{"formula": "4H-carborundum", "sg": "P63mc, #186", "case": "substitutional tungsten impurity at the silicon site (W_Si), polytype 4H, cubic (k) Si site, charge state +2, N_def = 1E20 cm^-3, carrier scattering of phonons omitted", "xc": "HSE06 (partly with r2SCAN force constants) + T-matrix and Boltzmann transport", "remark": "the same calculation in r2SCAN missed its lab check on dopants that give free carriers; the defect's scattering is probably a little low; from a small supercell, whose images affect the defect strongly", "κL (⊥ c, 300 K) [W/mK]": 136, "κph(300 K) along c [W/mK]": 119}
{"formula": "cubic indium(III) arsenide", "sg": "F-43m, #216", "case": "substitutional zinc impurity at the indium site (Zn_In), defect charge -1, concentration 1e20 cm⁻³, carrier-phonon scattering not included", "xc": "r2SCAN + T-matrix and Boltzmann transport", "remark": "this method missed its lab check on dopants that give free carriers; the defect's scattering is probably a little low; the change in the bonds probably reaches beyond the atoms calculated; the host's gap nearly or wholly closes in this functional", "κL (300 K, defect IFC perturbation only) [W/mK]": 22.5}
{"formula": "B1 magnesia", "case": "substitutional arsenic impurity at the magnesium site (As_Mg), q = +3, no scattering by free electrons or holes", "xc": "HSE06 (partly with r2SCAN force constants) + T-matrix and Boltzmann transport", "remark": "the same calculation in r2SCAN missed its lab check on dopants that give free carriers; the defect's scattering is probably a little low", "kL (300 K, defect conc. 1e17 cm⁻³) [W/mK]": 54.8, "lattice thermal conductivity at 300 K for a defect concentration of 1 × 10¹⁸ cm⁻³ [W/mK]": 54.6, "lattice thermal conductivity (LTC) with 1 × 10^19 defects/cm^3 at T = 300 K [W/mK]": 52.6, "lattice heat conductivity for 1 × 10²⁰ defects per cubic centimetre at 300 K [W/mK]": 40.6, "phonon heat conductivity for 1 × 10²¹ defects per cubic centimeter at 300 K [W/mK]": 19.7}
{"formula": "cubic diamond (carbon)", "case": "platinum substitutional (Pt_C), defect conc. 1E20/cm3, q = -1, 3 unpaired e⁻, excl. free-carrier scattering", "xc": "r2SCAN + T-matrix and Boltzmann transport", "remark": "this method missed its lab check on dopants that give free carriers; leaves out scattering by the defect's spin or reorientation", "lattice thermal conductivity at 300 K with defect scattering from the mass difference only [W/mK]": 491, "κL (300 K, defect IFC perturbation only) [W/mK]": 883}
{"formula": "w-aluminium nitride", "case": "substitutional cobalt impurity at the aluminum site (Co_Al), defect conc. 1E20/cm3, q = -1, 3 unpaired e⁻, excl. free-carrier scattering", "xc": "r2SCAN + T-matrix and Boltzmann transport", "remark": "this method missed its lab check on dopants that give free carriers; the defect's scattering is probably a little low; leaves out scattering by the defect's spin or reorientation", "κL (⊥ c, 300 K) [W/mK]": 170, "κph(300 K) along c [W/mK]": 165}
{"formula": "ZnInGaO4 (IGZO)", "sg": "R3m, #160", "case": "substitutional silicon impurity at the zinc site (Si_Zn), ordered structure, charge state +2, phonon-carrier scattering neglected, defect concentration 1×10²⁰ cm⁻³, directionally averaged", "xc": "r2SCAN + T-matrix and Boltzmann transport", "remark": "this method missed its lab check on dopants that give free carriers; the real, disordered material conducts heat much less well", "lattice thermal conductivity at 300 K with defect scattering from the mass difference only [W/mK]": 23.7}
{"formula": "diamond-cubic germanium", "sg": "Fd-3m, #227", "case": "cadmium substitutional (Cd_Ge), q = -2, no scattering by free electrons or holes", "xc": "r2SCAN + T-matrix and Boltzmann transport", "remark": "this method missed its lab check on dopants that give free carriers", "kL (300 K, defect conc. 1e17 cm⁻³) [W/mK]": 60.3, "lattice thermal conductivity at 300 K for a defect concentration of 1 × 10¹⁸ cm⁻³ [W/mK]": 59.3, "lattice thermal conductivity (LTC) with 1 × 10^19 defects/cm^3 at T = 300 K [W/mK]": 53.1, "lattice heat conductivity for 1 × 10²⁰ defects per cubic centimetre at 300 K [W/mK]": 36.3, "phonon heat conductivity for 1 × 10²¹ defects per cubic centimeter at 300 K [W/mK]": 16.3}
{"formula": "beta-Ga2O3", "sg": "C2/m", "case": "Fe on Ga's site, octahedral Ga site, neutral, 5 unpaired electrons, 1e20 defects/cm³, averaged over directions", "xc": "HSE06 (partly with r2SCAN force constants) + T-matrix and Boltzmann transport", "remark": "the same calculation in r2SCAN missed its lab check; leaves out scattering by the defect's spin or reorientation; the change in the bonds probably reaches beyond the atoms calculated", "lattice thermal conductivity at 300 K with defect scattering from the mass difference only [W/mK]": 16.2, "κL (300 K, defect IFC perturbation only) [W/mK]": 16.2}
{"formula": "zinc-blende AlAs", "sg": "F-43m", "case": "Sn on Al's site, charge +1, no free-carrier scattering", "xc": "PBEsol (partly with r2SCAN force constants) + T-matrix and Boltzmann transport", "remark": "the same calculation in r2SCAN missed its lab check on dopants that give free carriers; the defect's scattering is probably a little low", "kL (300 K, defect conc. 1e17 cm⁻³) [W/mK]": 70.4, "lattice thermal conductivity at 300 K for a defect concentration of 1 × 10¹⁸ cm⁻³ [W/mK]": 68.8, "lattice thermal conductivity (LTC) with 1 × 10^19 defects/cm^3 at T = 300 K [W/mK]": 58.5, "lattice heat conductivity for 1 × 10²⁰ defects per cubic centimetre at 300 K [W/mK]": 32.7, "phonon heat conductivity for 1 × 10²¹ defects per cubic centimeter at 300 K [W/mK]": 12.5}
{"formula": "BN", "sg": "F-43m", "case": "interstitial H, charge -1, no free-carrier scattering, 1e20 defects/cm³", "xc": "PBEsol (partly with r2SCAN force constants) + T-matrix and Boltzmann transport", "remark": "the same calculation in r2SCAN missed its lab check on dopants that give free carriers; the defect's scattering is probably a little low", "κph at 300 K for a 20 nm phonon-boundary scattering length [W/mK]": 58.1, "κph at 300 K for a 100 nm phonon-boundary scattering length [W/mK]": 141, "κph at 300 K for a 1000 nm phonon-boundary scattering length [W/mK]": 259}
{"formula": "zincblende indium(III) phosphide", "case": "substitutional germanium impurity at the phosphorus site (Ge_P), defect charge -1, concentration 1e20 cm⁻³, carrier-phonon scattering not included", "xc": "PBEsol (partly with r2SCAN force constants) + T-matrix and Boltzmann transport", "remark": "the same calculation in r2SCAN missed its lab check on dopants that give free carriers; the defect's scattering is probably a little low", "κph at 300 K for a 20 nm phonon-boundary scattering length [W/mK]": 3.87, "κph at 300 K for a 100 nm phonon-boundary scattering length [W/mK]": 8.78, "κph at 300 K for a 1000 nm phonon-boundary scattering length [W/mK]": 18.3}
{"formula": "β-trisilicon tetranitride", "case": "substitutional manganese impurity at the silicon site (Mn_Si), defect conc. 1E20/cm3, q = -2, 5 unpaired e⁻, directional avg., excl. free-carrier scattering", "xc": "HSE06 (partly with r2SCAN force constants) + T-matrix and Boltzmann transport", "remark": "the same calculation in r2SCAN missed its lab check on dopants that give free carriers; the defect's scattering is probably a little low; leaves out scattering by the defect's spin or reorientation; may not be converged in the phonon mesh; this method makes the pure crystal's conductivity far too high", "κL (300 K, defect IFC perturbation only) [W/mK]": 88.3}
{"formula": "wurtzite gallium(III) nitride", "sg": "P63mc, #186", "case": "substitutional iridium impurity at the gallium site (Ir_Ga), charge state +2, free-carrier scattering neglected, defect concentration 1 × 10²⁰ cm⁻³, directionally averaged", "xc": "PBEsol (partly with r2SCAN force constants) + T-matrix and Boltzmann transport", "remark": "the same calculation in r2SCAN missed its lab check on dopants that give free carriers; from a small supercell, whose images affect the defect strongly", "lattice thermal conductivity at 300 K with defect scattering from the mass difference only [W/mK]": 106}
{"formula": "alpha-aluminium oxide", "sg": "R-3c, #167", "case": "substitutional copper impurity at the aluminum site (Cu_Al), off-centre Cu configuration, q = -2, n_def = 1 × 10^20 cm^-3, phonon–electron scattering omitted", "xc": "HSE06 (partly with r2SCAN force constants) + T-matrix and Boltzmann transport", "remark": "the same calculation in r2SCAN missed its lab check on dopants that give free carriers; the defect's scattering is probably a little low; may not be converged in the phonon mesh", "κL (⊥ c, 300 K) [W/mK]": 26.8, "κph(300 K) along c [W/mK]": 28.1}